{"compound": "H-covered Si(110) surface, apart from the reacting sites", "system": "reaction GeH4(g) → GeH3* + H* (dissociative adsorption) at two top atoms that surface each other across a trough (bare Si and bare Si), 1.25 nm² cell", "method": "HSE06-D3(BJ)//r2SCAN+rVV10", "remark": "not checked against measurements", "adsorption energy before reaction (negative if bound) [eV]": -0.25, "reaction energy (from the separated reactants to the product) [eV]": -2.65}
{"compound": "α-cristobalite SiO2(101) with 4.9 ≡Si-OH per nm² (one OH per surface Si bearing it)", "system": "etch step (*O)2SiF2 + H2O(g) → (*O)SiF2(OH) + *OH (H2O breaking the Si-O back bond; once the site has reacted with 1 HF), 1.63 nm² cell", "method": "ωB97M-V//r2SCAN+rVV10", "remark": "not checked against measurements", "adsorption energy before reaction (negative if bound) [eV]": -0.65, "reaction energy (from the separated reactants to the product) [eV]": -0.16, "reaction energy (from the separated reactants to the product, at the best site found) [eV]": -0.25}